Compound & Symmetry & System & Functional & Isotropic ¹³C hyperfine coupling a [MHz] & Axial ¹³C hyperfine coupling b (A∥ = a + 2b) [MHz] & Net spin on the atom (in its Voronoi cell) [electrons] & Net s spin on the atom (in its PAW sphere) [electrons] & Net p spin on the atom (in its PAW sphere) [electrons] \\
\hline
4H-SiC & - & Zn-on-Si substitution, 4H polytype, charge 0, spin 1, on the hexagonal site of Si, about Cs symmetry, nucleus: C with 3 Si at 1.85 to 1.87 Å and 1 Zn at 2.12 Å, with the most spin & HSE & 21.3 & 20.2 & 0.441 & 0.014 & 0.237 \\
C & Fd-3m & Cl on C's site, charge +1, spin 1, about C2v symmetry, nucleus: C with 4 C at 1.53 to 1.56 Å, 2.55 Å from the atom with the most spin, mean of 2 alike & HSE & 7.59 & -0.48 & 0.015 & 0.002 & 0.009 \\